Relaxed structures from a DFT study of Ru (P63/mmc); in tension along [2-1-13]

They can include metastable forms, forms that only their symmetry keeps from distorting, and reference structures, such as a clean host or a free molecule. Many lattices were held, and may come from another functional.

The crystal (Ru), relaxed in r2SCAN with its tensile strain held at 1% and its other strains free:
{"group": "C2/c", "cell": {"a": 2.708, "b": 4.673, "c": 4.285, "beta": 90.69}, "sites": [["Ru", "4e", 0, 0.3332, 0.25]]}

The crystal (Ru), relaxed in r2SCAN with its tensile strain held at 2.5% and its other strains free:
{"group": "C2/c", "cell": {"a": 2.714, "b": 4.659, "c": 4.323, "beta": 91.71}, "sites": [["Ru", "4e", 0, 0.3333, 0.25]]}

The crystal (Ru), relaxed in r2SCAN with its tensile strain held at 5% and its other strains free:
{"group": "C2/c", "cell": {"a": 2.724, "b": 4.639, "c": 4.385, "beta": 93.4}, "sites": [["Ru", "4e", 0, 0.3339, 0.25]]}

The crystal (Ru), relaxed in r2SCAN with its tensile strain held at 7.5% and its other strains free:
{"group": "C2/c", "cell": {"a": 2.735, "b": 4.623, "c": 4.443, "beta": 95.19}, "sites": [["Ru", "4e", 0, 0.3357, 0.25]]}

The crystal (Ru), relaxed in r2SCAN with its tensile strain held at 10% and its other strains free:
{"group": "C2/c", "cell": {"a": 2.746, "b": 4.61, "c": 4.496, "beta": 97.13}, "sites": [["Ru", "4e", 0, 0.3392, 0.25]]}

The crystal (Ru), relaxed in r2SCAN with its tensile strain held at 12.5% and its other strains free:
{"group": "C2/c", "cell": {"a": 2.752, "b": 4.6, "c": 4.545, "beta": 99.2}, "sites": [["Ru", "4e", 0, 0.3454, 0.75]]}

The crystal (Ru), relaxed in r2SCAN with its tensile strain held at 15% and its other strains free:
{"group": "C2/c", "cell": {"a": 2.748, "b": 4.593, "c": 4.588, "beta": 101.59}, "sites": [["Ru", "4e", 0, 0.3553, 0.75]]}

The crystal (Ru), relaxed in r2SCAN with its tensile strain held at 8.75% and its other strains free:
{"group": "C2/c", "cell": {"a": 2.74, "b": 4.616, "c": 4.47, "beta": 96.16}, "sites": [["Ru", "4e", 0, 0.3374, 0.25]]}

The crystal (Ru), relaxed in r2SCAN with its tensile strain held at 11.08% and its other strains free:
{"group": "C2/c", "cell": {"a": 2.748, "b": 4.606, "c": 4.517, "beta": 98.02}, "sites": [["Ru", "4e", 0, 0.3418, 0.25]]}

The crystal (Ru), relaxed in PBEsol with its tensile strain held at 1% and its other strains free:
{"group": "C2/c", "cell": {"a": 2.696, "b": 4.652, "c": 4.272, "beta": 90.69}, "sites": [["Ru", "4e", 0, 0.3332, 0.75]]}

The crystal (Ru), relaxed in PBEsol with its tensile strain held at 2.5% and its other strains free:
{"group": "C2/c", "cell": {"a": 2.702, "b": 4.638, "c": 4.309, "beta": 91.71}, "sites": [["Ru", "4e", 0, 0.3333, 0.25]]}

The crystal (Ru), relaxed in PBEsol with its tensile strain held at 5% and its other strains free:
{"group": "C2/c", "cell": {"a": 2.712, "b": 4.618, "c": 4.372, "beta": 93.39}, "sites": [["Ru", "4e", 0, 0.3339, 0.75]]}

The crystal (Ru), relaxed in PBEsol with its tensile strain held at 7.5% and its other strains free:
{"group": "C2/c", "cell": {"a": 2.722, "b": 4.602, "c": 4.431, "beta": 95.17}, "sites": [["Ru", "4e", 0, 0.3356, 0.25]]}

The crystal (Ru), relaxed in PBEsol with its tensile strain held at 10% and its other strains free:
{"group": "C2/c", "cell": {"a": 2.732, "b": 4.589, "c": 4.485, "beta": 97.08}, "sites": [["Ru", "4e", 0, 0.3391, 0.25]]}

The crystal (Ru), relaxed in PBEsol with its tensile strain held at 12.5% and its other strains free:
{"group": "C2/c", "cell": {"a": 2.739, "b": 4.581, "c": 4.533, "beta": 99.16}, "sites": [["Ru", "4e", 0, 0.3448, 0.75]]}

The crystal (Ru), relaxed in PBEsol with its tensile strain held at 15% and its other strains free:
{"group": "C2/c", "cell": {"a": 2.732, "b": 4.573, "c": 4.579, "beta": 101.54}, "sites": [["Ru", "4e", 0, 0.3549, 0.75]]}

The crystal (Ru), relaxed in PBEsol with its tensile strain held at 13.75% and its other strains free:
{"group": "C2/c", "cell": {"a": 2.738, "b": 4.574, "c": 4.558, "beta": 100.26}, "sites": [["Ru", "4e", 0, 0.3493, 0.25]]}

The crystal (Ru), relaxed in PBEsol with its tensile strain held at 13.13% and its other strains free:
{"group": "C2/c", "cell": {"a": 2.738, "b": 4.577, "c": 4.547, "beta": 99.69}, "sites": [["Ru", "4e", 0, 0.3469, 0.25]]}

The crystal (Ru), relaxed in PBEsol with its tensile strain held at 11.28% and its other strains free:
{"group": "C2/c", "cell": {"a": 2.734, "b": 4.584, "c": 4.51, "beta": 98.13}, "sites": [["Ru", "4e", 0, 0.342, 0.75]]}

The crystal (Ru), relaxed in RPBE with its tensile strain held at 1% and its other strains free:
{"group": "C2/c", "cell": {"a": 2.739, "b": 4.727, "c": 4.336, "beta": 90.69}, "sites": [["Ru", "4e", 0, 0.3332, 0.75]]}

The crystal (Ru), relaxed in RPBE with its tensile strain held at 2.5% and its other strains free:
{"group": "C2/c", "cell": {"a": 2.745, "b": 4.713, "c": 4.374, "beta": 91.7}, "sites": [["Ru", "4e", 0, 0.3333, 0.75]]}

The crystal (Ru), relaxed in RPBE with its tensile strain held at 5% and its other strains free:
{"group": "C2/c", "cell": {"a": 2.756, "b": 4.693, "c": 4.438, "beta": 93.38}, "sites": [["Ru", "4e", 0, 0.3339, 0.25]]}

The crystal (Ru), relaxed in RPBE with its tensile strain held at 7.5% and its other strains free:
{"group": "C2/c", "cell": {"a": 2.767, "b": 4.678, "c": 4.498, "beta": 95.16}, "sites": [["Ru", "4e", 0, 0.3357, 0.75]]}

The crystal (Ru), relaxed in RPBE with its tensile strain held at 10% and its other strains free:
{"group": "C2/c", "cell": {"a": 2.777, "b": 4.665, "c": 4.551, "beta": 97.09}, "sites": [["Ru", "4e", 0, 0.3393, 0.75]]}

The crystal (Ru), relaxed in RPBE with its tensile strain held at 12.5% and its other strains free:
{"group": "C2/c", "cell": {"a": 2.783, "b": 4.655, "c": 4.601, "beta": 99.16}, "sites": [["Ru", "4e", 0, 0.3454, 0.75]]}

The crystal (Ru), relaxed in RPBE with its tensile strain held at 15% and its other strains free:
{"group": "C2/c", "cell": {"a": 2.779, "b": 4.649, "c": 4.646, "beta": 101.54}, "sites": [["Ru", "4e", 0, 0.3551, 0.25]]}

The crystal (Ru), relaxed in RPBE with its tensile strain held at 8.75% and its other strains free:
{"group": "C2/c", "cell": {"a": 2.772, "b": 4.671, "c": 4.525, "beta": 96.12}, "sites": [["Ru", "4e", 0, 0.3375, 0.75]]}

The crystal (Ru), relaxed in RPBE with its tensile strain held at 11.11% and its other strains free:
{"group": "C2/c", "cell": {"a": 2.779, "b": 4.661, "c": 4.574, "beta": 97.99}, "sites": [["Ru", "4e", 0, 0.3419, 0.75]]}
